PBEsol on HSE06 geometries run on m-HfO2, pair made of a F-for-O substitution and a Nb-for-Hf substitution, charge +1, spin 1/2, on the O site with 3 Hf at a mean 2.08 Å, about C1 symmetry, nucleus: F with 2 Hf at 2.13 to 2.25 Å and 1 Nb at 2.22 Å, part of the defect, 2.22 Å from the atom with the most spin finished: integrated spin magnetization in the atom's Voronoi volume = 0.038 electrons
DFT-HSE06 run on zinc-blende GaAs [F-43m], Fe at an interstitial site, charge +1, spin 3/2, about C3v symmetry, nucleus: Ga with 4 As at 2.45 to 2.47 Å, 4.75 Å from the atom with the most spin, mean of 3 alike finished: integrated spin magnetization in the atom's Voronoi volume = 0.006 electrons, integrated s spin density inside the atomic PAW sphere = 0.002 electrons, site-projected net spin of p character (PAW sphere) = 0.005 electrons